First-principles data

Neutral hydrogen at an interstitial site in Ti₃Co₅ in Pbam, No. 55 (periodic cell with 32 atoms) was studied in SOGGA, where its density of states within about 0.4 eV of the Fermi level equals 0.949 states/eV per atom, its spin polarisation near the Fermi level equals -17.33 %, its net spin moment of the cell equals 5.633 μB and its largest spin moment on one atom equals 0.728 μB.
Pt3Cu2 in P-3m1 was studied in HISS, where its density of states within about 0.2 eV of the Fermi level equals 0.414 states/eV per atom.
Within PBEsol, Y₃In₃Se₅S in Cm, No. 8 (remark: doubtful) is found to have a mean electronic relative permittivity of 10.59 and a long-wavelength refractive index (mean over directions) of 3.254.
A neutral vacant selenium site (site 1 of 2) in a sheet of Mo₂SSe₂Te (periodic cell with 36 atoms) was studied in PBEsol (remark: doubtful), where its ionization energy equals 4.77 eV.
Within vdW-DF2, a (112̄0)-oriented AcCuF₆ surface in R3̄m, No. 166 (slab thickness = 10.7 Å) is found to have a net moment of 0.25 μB/atom.
Within mBEEF, a (101̄0)-oriented CePd₂In surface in P6₃/mmc, No. 194 (slab thickness = 4.0 Å) is found to have a net moment of 0.33 μB/atom.
The (001) surface of NaPrO2 in I41/amd (5.4 Å film) was studied in r2SCAN+SOC, where its net moment equals 0.50 μB/atom.
Within r2SCAN, C substituting for N in Zr2VPdN in P4/mmm (1 in 6) (remark: doubtful: differences from other cells or methods may come from unequal k-meshes, smearings or other settings) is found to have a largest spin moment on one atom of 1.108 μB.
Within r2SCAN+rVV10, a (110)-oriented Ni₂PtF₈ surface in C2/m, No. 12 (slab thickness = 10.8 Å) (remark: not the ground state) is found to have an electron affinity of 5.08 eV.
Within PET-OMat-S (machine-learned potential), the (010) surface of GaAlTe3 in Cc (12.6 Å film) is found to have a surface energy of 0.26 J/m2.
A neutral vacant nickel site (next to 8 Ni and 4 Pd) in WPdNi₆ in P4/mmm, No. 123 (periodic cell with 32 atoms) was studied in PBEsol, where its density of states within about 0.4 eV of the Fermi level equals 1.102 states/eV per atom, its spin polarisation near the Fermi level equals -5.42 % and its largest spin moment on one atom equals 0.585 μB.
Within GW (G0W0@r2SCAN), a neutral As vacancy in Cs2Sr2AsBi in P4mm (24-atom cell) is found to have a calculated widest gap near the Fermi level of 0.827 eV.
Within PBEsol, a (010)-oriented CaNi₂In₂ surface in C2/m, No. 12 (slab thickness = 6.0 Å) is found to have a surface energy of 1.12 J/m2.
Within PBEsol, Hf₃Pd₄ in R3̄, No. 148 is found to have a lattice constant a of 12.33 Å and a lattice constant c of 5.511 Å.
Within HSE06, a (101̄0)-oriented Y₃PdZn₃Si₂ surface in P6̄2m, No. 189 (slab thickness = 11.7 Å) is found to have a work function of 2.98 eV.
Sr₂Ga₃ in Cmcm, No. 63 was studied in r2SCAN, where its volume equals 27.9 Å³/atom.
Within HSE03, Ti3Cu3O in Fd-3m (remark: doubtful: the average over energy may be far from the value at the Fermi level itself, and can even change the other way) is found to have a density of states within about 0.4 eV of the Fermi level of 0.676 states/eV per atom.
Within r2SCAN, a (101̄0)-oriented MgRuAs surface in P6̄2m, No. 189 (slab thickness = 5.8 Å) is found to have a mean distance to the nearest neighbour of 2.526 Å, a distance between the film's outermost nuclei of 4.492 Å and a shortest distance between two atoms of 2.434 Å.
Within PET-OMat-S (machine-learned potential), a (100)-oriented Sc₃Pt₂Al surface in Immm, No. 71 (slab thickness = 5.3 Å) is found to have a surface energy of 1.36 J/m2.
Within PBEsol, In substituting for Ge (site 2 of 3) in Sn2Ge3 in C2/m (1 in 18) is found to have a density of states within about 0.4 eV of the Fermi level of 0.151 states/eV per atom.
In₂Al₂N₃Sb in Pm, No. 6 was studied in r2SCAN, where its lattice constant a equals 6.376 Å, its lattice constant b equals 3.506 Å and its lattice constant c equals 11.90 Å.
Within PBEsol, Cr substituting for Al (next to 3 C) in Al6C3N2 in R-3m (1 in 18) (remark: doubtful: the moment doesn't fit the electron count, so bands are partly filled on this k-mesh) is found to have a net spin moment of the cell of 2.041 μB and a largest spin moment on one atom of 1.680 μB.
Within r2SCAN, a calcium atom occupying an yttrium lattice site in YGa₃ in Pm3̄m, No. 221 (1-in-8 replacement) (remark: doubtful) is found to have a density of states within about 0.4 eV of the Fermi level of 0.357 states/eV per atom.
Within r2SCAN+rVV10, the (100) surface of Ca3N2 in C2/m (4.9 Å film) is found to have a surface energy of 1.09 J/m2.
Within r2SCAN+rVV10, a mercury atom occupying an indium lattice site (11-fold site) in ScAuIn₅ in P4/mmm, No. 123 (1-in-20 replacement) (remark: doubtful) is found to have a substitution energy of -0.12 eV.
Within PET-OMat-S (machine-learned potential), Ta2MnFe in Fm-3m is found to have a longitudinal speed of sound in a polycrystal of 4.771 km/s, a transverse speed of sound in a polycrystal of 2.357 km/s and an elastic Debye temperature of 324.1 K.
a (112̄0)-oriented NbInS₂ surface in P6̄m2, No. 187 (slab thickness = 9.8 Å) was studied in HSE12s (remark: doubtful: it includes the strain energy of another functional's geometry), where its surface energy equals 1.10 J/m2.
Within PBEsol, Ti₃Pt₅Ag₄ in Cm, No. 8 is found to have a density of states within about 0.4 eV of the Fermi level of 0.772 states/eV per atom and an energy of mixing from Pt2Ag and Ti2Ag in the Cmmm structure of -401.3 meV/atom.
Within r2SCAN, Hg₃Zn₂Te₅ in Cm, No. 8 is found to have a calculated gap between filled and empty levels of 0.137 eV.
Within PBEsol, a (100)-oriented BaCuSn₃ surface in I4mm, No. 107 (slab thickness = 7.3 Å) is found to have a surface energy of 0.60 J/m2.
A neutral vacant lanthanum site (site 2 of 5) in La₁₄AlSn in P4/mmm, No. 123 (relative to the pure elements, supercell of 32 atoms) was studied in BLYP (remark: doubtful: it includes the strain energy of another functional's geometry), where its defect formation energy equals 0.99 eV.
A neutral vacant strontium site (next to 4 Sn and 12 Zn) in Sr₂Zn₅Sn₃ in P4mm, No. 99 (periodic cell with 30 atoms) was studied in r2SCAN, where its mean outward shift of the defect site's first shell of neighbours equals -0.018 Å and its largest shift of a host atom equals 0.164 Å.